First-principles data

| formula | symmetry | system | theory | result | experiment |
|---|---|---|---|---|---|
| Al5As4Sb | Cm | C dopant on an As site (C_As) (site 1 of 4), 1/12 substitution | PBE | cell length a 7.008 Å; lattice parameter b 4.051 Å; cell parameter along the c axis 16.86 Å; mean dopant–neighbour distance over the 4 closest atoms 2.032 Å; lattice volume change on a per-atom basis -4.516 % | - |
| IrCoPd2As2 | Pmn2_1 | - | PBE | cell length a 3.776 Å; lattice parameter b 6.668 Å; cell parameter along the c axis 7.079 Å | - |
| Zn2STe | R3m | - | PBEsol | cell length a 4.042 Å; cell parameter along the c axis 19.83 Å | - |
| CuInSe2 | P-4m2 | Zn dopant on an In site (Zn_In), 1/8 substitution | r²SCAN | cell length a 4.093 Å; cell parameter along the c axis 5.765 Å; mean dopant–neighbour distance over the 4 closest atoms 2.468 Å; lattice volume change on a per-atom basis -1.783 % | - |
| TlVO3 | Pbcm | N dopant on an O site (N_O) (site 3 of 3), 1/24 substitution | PBEsol | cell length a 5.339 Å; lattice parameter b 10.63 Å; cell parameter along the c axis 5.726 Å; mean separation between the doped site and its nearest neighbour (NN) 1.737 Å; lattice volume change on a per-atom basis -0.404 % | - |
| LiNCO | Cm | - | PBE | cell length a 5.714 Å; lattice parameter b 3.301 Å; cell parameter along the c axis 5.160 Å; calculated density 1.800 g/cc; ⟨d_NN⟩ 1.447 Å; mean nearest-neighbour (NN) distance of lithium for a coordination number of 6 2.247 Å | - |
| BAs | P-6m2 | - | rev-vdW-DF2 | cell length a 3.371 Å; cell parameter along the c axis 7.409 Å; calculated density 3.904 g/cc; ⟨d_NN⟩ 1.946 Å; mean interlayer spacing ⟨d⟩ 3.704 Å | BAs (zincblende, F-43m): density 5.22 g/cm³ (300 K) |
| NaO | P31m | N dopant on an O site (N_O) (site 1 of 2), 1/18 substitution | r²SCAN | cell length a 6.161 Å; cell parameter along the c axis 4.444 Å; mean separation between the doped site and its nearest neighbour (NN) 1.424 Å; lattice volume change on a per-atom basis 0.977 % | - |
| WSiC2 | P6_3mc | - | PBE | cell length a 3.109 Å; cell parameter along the c axis 11.27 Å | - |
| Sr2TiSnO6 | I4/m | - | PBE | cell length a 5.647 Å; cell parameter along the c axis 8.107 Å | - |
| IrNiSi2 | Pmc21 | - | PBE | cell length a 3.319 Å; lattice parameter b 5.961 Å; cell parameter along the c axis 5.418 Å; calculated density 9.515 g/cc; ⟨d_NN⟩ 2.346 Å; shortest nearest-neighbor distance 2.321 Å | - |
| SnSiS2Se2 | C2 | +3% biaxial strain in the (001) plane, {110} in the parent tetragonal cell | PBEsol | cell length a 8.036 Å; lattice parameter b 9.732 Å; cell parameter along the c axis 5.697 Å | - |
| GaInAsSb | R3m | C dopant on an As site (C_As), 1/7 substitution | PBE | cell length a 4.277 Å; cell parameter along the c axis 21.68 Å; mean dopant–neighbour distance over the 4 closest atoms 2.139 Å; lattice volume change on a per-atom basis -4.864 % | - |
| Ba2TiSnO6 | Amm2 | Zr substituting for Ti, 1 in 4 | PBEsol | cell length a 8.131 Å; lattice parameter b 5.809 Å; cell parameter along the c axis 5.817 Å; mean dopant–neighbour distance over the 4 closest atoms 2.079 Å; lattice volume change on a per-atom basis 1.260 % | - |
| CaSO4 | F-43m | - | PBEsol | cell length a 8.475 Å; calculated density 1.486 g/cc; ⟨d_NN⟩ 1.600 Å; shortest nearest-neighbor distance 1.483 Å | CaSO4 (anhydrite, Cmcm): density 3 g/cm³ (from specific gravity) |
| CdZn2S3 | I-4m2 | - | PBE | cell length a 3.941 Å; cell parameter along the c axis 16.95 Å; calculated density 4.282 g/cc; ⟨d_NN⟩ 2.397 Å; shortest nearest-neighbor distance 2.368 Å | - |
| MoN | P6_3/mmc | - | PBEsol | cell length a 2.831 Å; cell parameter along the c axis 11.30 Å; calculated density 9.307 g/cc; ⟨d_NN⟩ 2.146 Å; shortest nearest-neighbor distance 2.130 Å | MoN (hexagonal): density 9.2 g/cm³ (298 K) |
| Hf3CN2 | P6_322 | - | PBEsol | cell length a 5.455 Å; cell parameter along the c axis 5.423 Å; calculated density 13.68 g/cc; ⟨d_NN⟩ 2.268 Å; shortest nearest-neighbor distance 2.268 Å | - |
| MgIn3 | I4/mmm | Ga dopant on an In site (Ga_In) (site 1 of 2), 1/27 substitution | PBE | cell length a 4.564 Å; cell parameter along the c axis 9.670 Å; mean dopant–neighbour distance over the 12 closest atoms 3.237 Å; lattice volume change on a per-atom basis -0.920 % | - |
| Ba2Ge | Pnma | Ga dopant on a Ge site (Ga_Ge), 1/8 substitution | PBEsol | cell length a 8.349 Å; lattice parameter b 5.326 Å; cell parameter along the c axis 10.10 Å; mean dopant–neighbour distance over the 9 closest atoms 3.560 Å; lattice volume change on a per-atom basis 0.166 % | - |
| InCu7O4 | C2/m | - | PBE | cell length a 6.414 Å; lattice parameter b 6.056 Å; cell parameter along the c axis 9.218 Å | - |